Calculated properties

Within PBE0-D3(BJ) on r²SCAN+rVV10 geometries, one H2 molecule in amorphous phase of SnO$_2$ (energetically preferred site in one glass model, centered 1.55 Å from the nearest atom of the unperturbed network, closest approach H–O at 2.14 Å) (remark: not checked against measurements; a learned potential made the glass; bonds of the glass change; for the intact gas, which may also react with the glass) is found to have a dissolution energy (referenced to the free gas, negative if favorable) of 0.06 eV.
Within HSE06 on r²SCAN geometries, an extra Co atom in amorphous Na2Si2O5 (charge 0, mean over cells' lowest sites) (remark: not checked against measurements; a learned potential made the glass) is found to have a solution energy (atomic Co reference) of -0.92 eV.
a 5-layer stack of InSe in AbbA BccB CaaC AbbA CaaC stacking (stacking listed bottom to top, anions in uppercase) was studied in r²SCAN+rVV10 (remark: not checked against measurements), where its highest valence-band energy minus the top-side vacuum energy, at 0.07 of the way from the Γ point to the K point equals -5.674 eV, its share of the VBM partial charge density in layer 1 from the bottom equals 10 %, its share of the VBM partial charge density in layer 2 from the bottom equals 25 %, its share of the VBM partial charge density in layer 3 from the bottom equals 31 %, its share of the VBM partial charge density in layer 4 from the bottom equals 24 % and its share of the VBM partial charge density in layer 5 from the bottom equals 10 %.
Within r2SCAN, a Zn atom (bonded to 4 O at 1.94 to 2.07 Å) (the higher in coupling of 2 such) in Ga-Zn-O in the amorphous phase (Ga:Zn at. ratio 1:5) (pristine structure from quench run 4) (remark: such values missed their lab check; a learned potential made the glass) is found to have a ⁶⁷Zn quadrupole coupling constant (C_Q) of 23.5 MHz and a η$_Q$ of 0.22.
Within HISS, a regular Al-O bond near the interface of Al$_2$O$_3$ on cation-terminated In$_{0.5}$Ga$_{0.5}$As(001) (1.3 Å into the amorphous Al2O3 from interface 1, the upper cation-terminated (001) face of In0.5Ga0.5As against Al2O3, total charge 0, reaction: among the atoms of Al-O + HCl, a step that breaks In-Cl, O-Al, Al-O and O-H and forms As-In, O-H, Al-O and Al-Cl) (remark: one path at one site in one model; an end point may not be fully relaxed; not checked against measurements) is found to have a ΔE = E$_{final}$ − E$_{initial}$ of 1.58 eV.
Co(tmeda)Cl2 adsorbed on Si-terminated CoSi2(111) precovered with 8.1 H per nm² (1.49 nm² cell, tmeda: tetramethylethylenediamine) was studied in optB88-vdW//rev-vdW-DF2 (remark: the same calculation in rev-vdW-DF2 missed its lab check on clean surfaces; an adsorbed state may be short-lived; it may split as it lands; the layer has a lower arrangement that the search missed), where its adsorption energy E$_{ads}$ (negative = bound) equals -2.71 eV.
SiH2I adsorbed on Si-terminated Mo3Si(110) precovered with 14.8 F per nm² (1.35 nm² cell) was studied in RPBE//rev-vdW-DF2 (remark: the same calculation in rev-vdW-DF2 missed its lab check on clean surfaces; the surface itself rearranges; the layer rearranges into a lower form than its reference; an adsorbed state may be short-lived; the layer has a lower arrangement that the search missed; may include a further rebuilding of the surface; the clean surface was searched harder than the layer), where its adsorption energy difference from the bare surface (positive if weaker) equals 1.76 eV.
Cu interstitial at the perfect screw dislocation in cubic GaAs (#216) (Burgers vector 1/2⟨110⟩, line along ⟨110⟩, core structure: glide set, reconstructed with a double period, one defect per 16.0 Å of line) was studied in r2SCAN, where its shortest interatomic distance to Cu at the core in charge state +1 equals 2.27 angstrom, its q_Löwdin(Cu) at the dislocation core, defect charge q = +1 equals 0.71 e, its lowest-energy site to core center distance (q = +1) equals 0.7 angstrom and its percentage excess in Voronoi volume, in the pristine core, at its preferred site in charge state +1 equals 3.6 %.
Within r²SCAN+rVV10, Sn-doped SrHfO$_3$ perovskite (2 Sn replacing Hf per 8 f.u.) (a single unstressed quasi-random cell) (remark: not checked against measurements) is found to have a formation energy relative to 0.75 perovskite SrHfO$_3$ + 0.25 perovskite SrSnO$_3$ of -22.2 meV per formula unit.
Within rev-vdW-DF2, the band of the in-plane vibration of H bonded to three Ru (the lower in wavenumber of 2 such; one mode per cell) at the reacting site after the step OMe* → H2C=O* + H* (earlier: OMe is adsorbed alone) on adsorbate-free Ru(0001) (1.0 nm² supercell) (remark: such values missed their lab check in r2SCAN+rVV10; the product may have lower forms) is found to have a vibrational frequency in the harmonic approximation of 744 cm⁻¹.
Zn$_2$SnO$_4$ (P$_{4122}$), with 12.5% of Sn replaced by Ta (1.5 × 10^21 cm^-3) (periodically repeated neutral dopants, lattice constants fixed at the undoped r2SCAN values, no SOC) was studied in r2SCAN (remark: not checked against measurements), where its Fermi level relative to the conduction band minimum of the undoped host at the same electron concentration with a jellium background equals 1.388 eV.
Within DD-PBE0, an O vacancy in amorphous InGaZnO4 (cooled at 270 K/ps) (32 sampled sites that can trap electrons, Fermi level at the conduction band minimum) (remark: a learned potential made the glass; not checked against measurements) is found to have a proportion of sites with a stable charge of +2 of 28 %.
Within rev-vdW-DF2, NO adsorbed on PF$_3$-precovered Mo(110) with 3.6 PF$_3$ per nm² (1.12 nm² surface supercell) is found to have a q$_{Bader}$(ads) of -1.38 e, a ΔWF on adsorption of 0.26 eV and a highest harmonic vibrational frequency of the adsorbate of 641 cm⁻¹.
diffusion of the O self-interstitial along the Σ13 (510)[001] symmetric tilt grain boundary in rock-salt MgO (charge 0) was studied in DD-PBE0 (remark: the same calculation in r2SCAN missed its lab check), where its activation energy for migration along [1$\bar{5}$0] equals 3.33 eV.
Within PBEsol ΔSCF on r²SCAN geometries, the (P$_\text{Si}$ + Cl$_\text{C}$) complex in 4H-SiC (#186) (4H polytype, charge +2, on the C site with 4 Si at 1.89 Å and the Si site with 4 C at 1.89 to 1.90 Å, atom: Cl with 3 Si at 2.24 to 2.28 Å and 1 P at 2.74 Å, part of the defect) (remark: such values missed their lab check, which had only other elements) is found to have a Cl 2p core-level shift with respect to Cl_C in the +3 charge state of -0.86 eV.
Within rev-vdW-DF2, an ordered monolayer of the amine C4H11N (R-NH2 → RNH2*, R = butyl) on pristine (110) surface of rutile GeO$_2$ (remark: not checked against measurements; sensitive to the slab's thickness; a small difference, which magnifies errors) is found to have a reaction energy ΔE$_r$ per molecule inserted into the monolayer (from 2.80 to 3.74 molecules/nm², negative if downhill) of -0.9 eV.
the gas-phase ligand exchange TiH3Cl + BH3 → TiH4 + BH2Cl was studied in CCSD(T)//ωB97X-D3(BJ) (remark: not checked against measurements), where its ΔH of reaction at 298 K equals 124.9 kJ mol⁻¹.
Ar$_\text{i}$ in cubic Mo$_3$Al (#223) (ground-state configuration, Ar adjacent to 3 Mo and 2 Al) was studied in r2SCAN, where its q$_{Bader}$(Ar) equals -0.62 e and its Ar Bader volume equals 13.1 Å³.
Within DD-r²SCAN, a vacancy of Al in θ-Al2O3 (C2/m) (on the Al site with 4 O neighbours at a mean 1.77 Å, net spin 2 μB at charge -1 and 1 μB at charge -2, in a metastable form at charge -2) (remark: such values missed their lab check) is found to have a photoluminescence linewidth at 0 K for recombination of a conduction-band electron with the defect in charge state -1 of 0.79 eV and a PL FWHM (0 K, hole capture, initial charge -2) of 0.80 eV.
Within PBEsol ΔSCF on r²SCAN+rVV10 geometries, a Cl atom (in Cl3Nb; bonded to Nb; accepting an H bond from O; Cl-Nb 2.34 Å; one of 2 alike) of the adsorbed product of the step O-H* + O-NbCl4* → (O)2NbCl3* + HCl (earlier: NbCl5 binds at O-H and loses Cl as HCl) on a-SiO$_2$ with OH coverage of 4.1 nm⁻² (at a coverage of 0.69/nm²) (remark: not checked against measurements; one small patch, and a learned potential made the glass; the surface is metastable, as it has a lower form; the product may have lower forms) is found to have a Cl 2p3/2 binding energy shift with respect to the mean Cl bonded to Nb in the free NbCl$_5$ molecule (5 atoms) of -0.57 eV.
the protolytic elimination of C$_2$H$_6$ from Ga(C$_2$H$_5$)$_3$ + CH$_3$CH$_2$OH to form Ga(CH$_3$CH$_2$O)(C$_2$H$_5$)$_2$ in the gas phase was studied in ωB97X-D3(BJ), where its S(TS) − S(separated reactants) at 298 K and 1 bar on the singlet spin surface equals -181.5 J/(mol K) and its ZPE correction to the singlet barrier height measured from the isolated reactants equals -2.9 kJ mol⁻¹.
Within r²SCAN+rVV10, the reaction Ge-S + H2S → Ge-SH + H-S of one molecule with one Ge-S bond in amorphous phase of GeS$_2$ (activated complex for one scissile bond (2.14 Å, chosen for a low TS), attacked Ge center bound to 3 S, leaving-group S to 2 Ge at 100° to the scissile bond) (remark: a learned potential made the glass; the attacked bond doesn't fully break) is found to have an imaginary frequency ν‡ with the rest of the glass network frozen of 962 cm⁻¹, an interatomic distance from the attacked Ge center to the leaving-group S of 2.31 angstrom, a Ge(attacked)–S(molecule) distance of 2.31 angstrom, a separation of the migrating hydrogen from the molecule-derived sulfur of 1.69 angstrom and a r(leaving S···transferred H) of 1.66 angstrom.
Within r²SCAN-D4/SMD//B3LYP-D4 with no outer waters, the aqueous conversion of [TiF(OH)3(H2O)2]⁻ (distorted octahedral, doublet) to [TiF(OH)3(H2O)]⁻ (trigonal bipyramidal, doublet) (equation balanced using liquid H2O) (remark: not checked against measurements) is found to have a change in standard Gibbs free energy at 25 °C of 1.5 kJ mol⁻¹.
Within ωB97M-V//ωB97X-D3(BJ), the gas-phase formation of Ru(SiCl3)Cl3 and HCl from RuCl4 and SiHCl3 by silylation (remark: not checked against measurements; a ground state's spin is unsure) is found to have a ΔH of reaction at 298 K of -48.6 kJ mol⁻¹, a reaction Gibbs energy Δ$_r$G at 100 °C and 1 bar of -39.2 kJ mol⁻¹, a reaction Gibbs energy Δ$_r$G at 200 °C and 1 bar of -36.2 kJ mol⁻¹, a reaction Gibbs energy Δ$_r$G at 300 °C and 1 bar of -33.3 kJ mol⁻¹ and a reaction Gibbs energy Δ$_r$G at 400 °C and 1 bar of -30.4 kJ mol⁻¹.